compound; symmetry; method; static permittivity
ordered W0.5Mo0.5S1.5Se0.5; P3m1, #156; PBE+D3(BJ); 12.8